DFT results

With B2GP-PLYP-D3(BJ)//ωB97X-D3(BJ), we obtain for the gas-phase dissociation GaCl2(dmae) → GaCl(dmae) + Cl (dmae: 2-dimethylaminoethoxo) (remark: not checked against measurements) an energy required to break the bond at T = 0 K of 4.57 eV.
Calculations on the gas-phase dissociation i-C3F7CN → CF3CFCN + CF3 (parent molecule: heptafluoroisobutyronitrile) with ωB97M-V//ωB97X-D3(BJ) (remark: not checked against measurements) yield an energy required to break the bond at T = 0 K of 3.48 eV.
Calculations on the gas-phase dissociation GeF4(NH3) → GeF3(NH3) + F with r2SCAN-D4//ωB97X-D3(BJ) (remark: not checked against measurements) yield an energy required to break the bond at T = 0 K of 5.26 eV.
Calculations on the gas-phase dissociation Cu(acac)(PF3) → Cu(acac) + PF3 (acac: acetylacetonato) with ωB97M-V//ωB97X-D3(BJ) (remark: not checked against measurements) yield an energy required to break the bond at T = 0 K of 1.32 eV.
With r2SCAN-D4//ωB97X-D3(BJ), we obtain for the gas-phase dissociation Te(SiMe3)F → TeF + SiMe3 (remark: not checked against measurements) an energy required to break the bond at T = 0 K of 2.72 eV.
Calculations on the gas-phase dissociation Se(OH)(OiPr) → Se(OiPr) + OH with CCSD(T)//ωB97X-D3(BJ) (remark: not checked against measurements) yield an energy required to break the bond at T = 0 K of 2.88 eV.
Calculations on the gas-phase dissociation AcOEt → CH3CH2OCO + CH3 (parent molecule: ethyl acetate) with B2GP-PLYP-D3(BJ)//ωB97X-D3(BJ) (remark: not checked against measurements) yield an energy required to break the bond at T = 0 K of 3.89 eV.
With B2GP-PLYP-D3(BJ)//ωB97X-D3(BJ), we obtain for the unimolecular decomposition of GeH2I2(g) to GeH2I(g) and I(g) (remark: not checked against measurements) an energy required to break the bond at T = 0 K of 2.73 eV.